{"formula": "CoSiV", "sg": "Pnma", "case": "(100) plane strained biaxially by -3%", "xc": "LDA", "density of states within about 0.4 eV of the Fermi level [states/eV per atom]": 0.708}
{"formula": "Si₈V₃Zr", "sg": "C222", "case": "cell parameters taken from ZrTi₃Si₈", "xc": "PBE", "density of states within about 0.4 eV of the Fermi level [states/eV per atom]": 0.458}
{"formula": "Co₂NiSi₂V", "sg": "P2₁/m", "xc": "PBEsol", "density of states within about 0.4 eV of the Fermi level [states/eV per atom]": 0.872}
{"formula": "ordered SnW₀.₅Mo₀.₅S₄", "sg": "Pmm2", "case": "(100) plane strained biaxially by -1.5%", "xc": "rVV10", "density of states within about 0.4 eV of the Fermi level [states/eV per atom]": 0.361, "energy relative to the unstrained cell [meV/atom]": 2.391, "mean in-plane stress, positive in tension [GPa]": -1.319}